GGA-PBEsol gives orthorhombic LaAg2Au2In [Imm2] (remark: doubtful: the cell and its end members may not have kept one structure) a mixing enthalpy with respect to F-43m LaAg4In and F-43m LaAu4In of -26.69 meV/atom.
HSE06 gives rhombohedral LaAgAu3In [R3m] (remark: doubtful: the cell and its end members may not have kept one structure) a mixing enthalpy with respect to F-43m LaAg4In and F-43m LaAu4In of -20.89 meV/atom.